r²SCAN molecular dynamics gives one impact of a neutral 25 eV Cl atom on Br-Si(100)(2×1) with one Si-Br bond on each dimer atom (at normal incidence onto a 0 K slab, aimed 0.1 Å from the highest Si, flight line 0.77 Å from Br (2.1 Å above the top) and 0.10 Å from Si (at the top), depth below the top host atom, heights above it negative) (remark: one trajectory, not a mean) a depth of the projectile (at 31.7 fs) of -3.01 Å, a depth of the projectile (at 40.2 fs) of -2.90 Å, a depth of the projectile (at 66.3 fs) of -3.24 Å, a depth of the projectile (at 96 fs) of -4.21 Å, a depth of the projectile (at 110.3 fs) of -4.71 Å and a depth of the projectile (at 139.1 fs) of -5.69 Å.

r²SCAN molecular dynamics gives one impact of a neutral 50 eV Ar atom on α-cristobalite SiO2(101) with 2.4 OSiMe3 and 2.4 OH per nm² (incident along the normal, on a line that passes 1.79 Å from H 0.4 Å above the top and 1.19 Å from H 0.1 Å below the top, slab at 0 K, at the moment of the greatest force on the projectile) (remark: the slab is thin for this impact; one trajectory, not a mean) a depth of the projectile (below the host's highest atom, negative above it) of 3.07 Å.